Simulation summary

[a collision-limit estimate on r2SCAN-D4//PBE0-D3(BJ)] the gas-phase reaction [Cu(NEtMe)]2 → 2 Cu(NEtMe) (remark: not checked against measurements): log10 of an upper bound on the high-pressure rate constant in s⁻¹ (200 °C) = -7.2, log10 of an upper bound on the high-pressure rate constant in s⁻¹ (300 °C) = -2.4, log10 of an upper bound on the high-pressure rate constant in s⁻¹ (400 °C) = 1.0